formula & symmetry & case & method & remark & result \\
\hline
intermetallic PtNi8 (100) & I4/mmm & 3.7-Å-thick slab & PBEsol+SOC & - & density of states within about 0.2 eV of the Fermi energy 1.817 states/eV per atom; largest local spin magnetic moment μ_spin 0.773 μ_B; magnitude of the largest atomic orbital magnetic moment 0.098 μ_B \\
Co3Pt2NiSi3 & P3m1 & - & r²SCAN & - & density of states within about 0.2 eV of the Fermi energy 0.443 states/eV per atom; modulus of rigidity (Hill average) 82.95 GPa; Young's modulus (Voigt–Reuss–Hill average) 220.1 GPa; elastic constant C11 316.1 GPa; elastic constant C12 150.7 GPa; elastic constant C13 168.7 GPa \\
Ce2Fe2O3S2 & I4/mmm & - & PBEsol & - & density of states within about 0.2 eV of the Fermi energy 1.393 states/eV per atom; spin polarization ratio near the Fermi energy -58.70 %; largest local spin magnetic moment μ_spin 2.416 μ_B \\
intermetallic V2WRh & P4/mmm & - & PBEsol & - & density of states within about 0.2 eV of the Fermi energy 1.029 states/eV per atom; modulus of rigidity (Hill average) 93.61 GPa; Young's modulus (Voigt–Reuss–Hill average) 250.1 GPa; elastic constant C11 372.2 GPa; elastic constant C12 220.5 GPa; elastic constant C13 176.0 GPa \\
La3Fe2N3P2 & I4/mmm & (100) surface, 3.8 Å film & PBEsol & - & density of states within about 0.2 eV of the Fermi energy 0.323 states/eV per atom; spin polarization ratio near the Fermi energy -64.47 %; largest local spin magnetic moment μ_spin 1.163 μ_B \\
hafnium tin carbide (Hf6SnC) & R-3 & - & r²SCAN & - & density of states within about 0.2 eV of the Fermi energy 0.595 states/eV per atom \\
ScGe (scandium monogermanide) & - & slab model of the (001) surface, thickness t ≈ 10 Å & r2SCAN-L & - & density of states within about 0.2 eV of the Fermi energy 0.760 states/eV per atom \\
Zr2PtSi2Ge (100) & Pmn2_1 & 4.0-Å-thick slab & PBEsol & - & density of states within about 0.2 eV of the Fermi energy 0.696 states/eV per atom \\
intermetallic Y3PtIn5 & P-62m & - & PBEsol & - & density of states within about 0.2 eV of the Fermi energy 0.295 states/eV per atom; modulus of rigidity (Hill average) 49.95 GPa; Young's modulus (Voigt–Reuss–Hill average) 124.3 GPa; elastic constant C11 138.1 GPa; elastic constant C12 49.61 GPa; elastic constant C13 56.47 GPa \\
zirconium nickel boride (ZrNi5B2) & Immm & - & PBEsol & - & density of states within about 0.2 eV of the Fermi energy 0.428 states/eV per atom; modulus of rigidity (Hill average) 117.1 GPa; Young's modulus (Voigt–Reuss–Hill average) 302.4 GPa; isotropic Poisson ratio (VRH) 0.291; longitudinal acoustic velocity (polycrystalline average) 6.979 km/s; polycrystalline transverse sound velocity 3.786 km/s \\
Ta4IrCo & P4/mcc & (101) surface, 5.9 Å film & r²SCAN & - & density of states within about 0.2 eV of the Fermi energy 1.002 states/eV per atom \\
rhodium zinc boride (Rh2ZnB) & Cmcm & - & r²SCAN & - & density of states within about 0.2 eV of the Fermi energy 0.328 states/eV per atom \\
BaGeAs & - & slab model of the (11-20) surface, thickness t ≈ 9 Å & r²SCAN & - & density of states within about 0.2 eV of the Fermi energy 0.340 states/eV per atom \\
intermetallic Ta4Pd & Fmmm & - & PBEsol & - & density of states within about 0.2 eV of the Fermi energy 1.033 states/eV per atom \\
scandium telluride (Sc3Te4) & C2/m & - & EV93 & - & density of states within about 0.2 eV of the Fermi energy 0.517 states/eV per atom \\
intermetallic VGa2Al8 (001) & P-1 & 6.9-Å-thick slab & LDA & - & density of states within about 0.2 eV of the Fermi energy 0.550 states/eV per atom \\
intermetallic CaGaAl2 (001) & Pnma & 5.6-Å-thick slab & r²SCAN & doubtful & density of states within about 0.2 eV of the Fermi energy 0.428 states/eV per atom \\
intermetallic U2Fe2Sn (100) & P4/mbm & 10.8-Å-thick slab & PBEsol & - & density of states within about 0.2 eV of the Fermi energy 1.554 states/eV per atom \\
intermetallic Sc2MoMn & P4mm & - & r²SCAN & - & density of states within about 0.2 eV of the Fermi energy 0.944 states/eV per atom; mean carrier speed at the Fermi energy 2.186 10⁵ m/s \\
intermetallic IrAl3 (001) & Cmcm & 12.7-Å-thick slab & HSE06 & - & density of states within about 0.2 eV of the Fermi energy 0.282 states/eV per atom \\
intermetallic Ag2Cu7 (11-20) & R-3 & 9.1-Å-thick slab & LDA & doubtful & density of states within about 0.2 eV of the Fermi energy 0.326 states/eV per atom \\
intermetallic IrPdZnSn (100) & I-4m2 & 12.4-Å-thick slab & HSE06 & - & density of states within about 0.2 eV of the Fermi energy 0.289 states/eV per atom \\
TaIr & Pmma & (100) surface, 13.7 Å film & r²SCAN & - & density of states within about 0.2 eV of the Fermi energy 0.560 states/eV per atom \\
OsOCl2 & Immm & sheet, 1 layer & BEEF-vdW & - & density of states within about 0.2 eV of the Fermi energy 0.225 states/eV per atom \\